DFT results

single Ru adatom on Ru(0001) with 25% of the surface-layer atoms replaced by Zn by RPBE (remark: not checked against measurements; the added element's arrangement is assumed) → adatom migration barrier for hopping in the most favorable direction 1.299 eV
a single Mo adatom on Ta(110) with Ti in a quarter of its top layer by RPBE (remark: not checked against measurements; the added element's arrangement is assumed) → adatom migration barrier for hopping in the most favorable direction 0.664 eV
single Cu adatom on Mo(110) with 0.25 ML Ir substituted into the top layer by RPBE (remark: not checked against measurements; the added element's arrangement is assumed) → adatom migration barrier for hopping in the most favorable direction 0.343 eV
a single Ru adatom on Cu(100) with Si in a quarter of its top layer by r²SCAN+rVV10 (remark: not checked against measurements; the adatom is metastable, as it's lower once it enters or rearranges the surface; functionals disagree on its spin; the added element's arrangement is assumed) → adatom migration barrier for hopping in the most favorable direction 1.505 eV, exchange diffusion barrier with a surface atom 0.181 eV
single Ru adatom on Co(0001) with 0.25 ML Au substituted into the top layer by r²SCAN+rVV10 (remark: not checked against measurements; the added element's arrangement is assumed) → adatom migration barrier for hopping in the most favorable direction 0.764 eV
individual Cu adatom on the (2×1) reconstruction of Si(100) with all dimer atoms singly H-terminated by PBEsol (remark: the same calculation in r2SCAN+rVV10 missed its lab check on barriers; the adatom is metastable, as it's lower once it enters or rearranges the surface; it may sink or react before it hops) → adatom migration barrier for hopping in the most favorable direction 0.499 eV
Pt adatom on Pt(111), 3% biaxial compression by RPBE (remark: not checked against measurements) → adatom migration barrier for hopping in the most favorable direction 0.253 eV
isolated Pd adatom on W(211) by PBEsol (remark: the same calculation in r2SCAN+rVV10 missed its lab check on barriers; the search for paths was incomplete) → adatom migration barrier for hopping in the most favorable direction 0.341 eV, adatom migration barrier for hopping in the second most favourable direction 1.135 eV
isolated Ru adatom on Rh(100) by PBEsol (remark: the same calculation in r2SCAN+rVV10 missed its lab check on barriers; functionals disagree on its spin) → adatom migration barrier for hopping in the most favorable direction 1.097 eV, exchange diffusion barrier with a surface atom 1.091 eV
isolated Mo adatom on Zn(0001) by PBEsol (remark: the same calculation in r2SCAN+rVV10 missed its lab check on barriers; functionals disagree on its spin) → adatom migration barrier for hopping in the most favorable direction 0.924 eV
one Cu atom coadsorbed with 0.25 monolayer of S on Ir(111) by PBEsol (remark: not checked against measurements; the added element's arrangement is assumed) → adatom migration barrier for hopping in the most favorable direction 0.287 eV
isolated Ce adatom on Ag(111) by PBEsol (remark: the same calculation in r2SCAN+rVV10 missed its lab check on barriers) → adatom migration barrier for hopping in the most favorable direction 0.025 eV
adsorbed H monomer on the clean (0001) surface of beta-Si3N4 by rev-vdW-DF2 (remark: the same calculation in r2SCAN+rVV10 missed its lab check on barriers; the surface is metastable, as it has a lower form) → adatom migration barrier for hopping in the most favorable direction 2.179 eV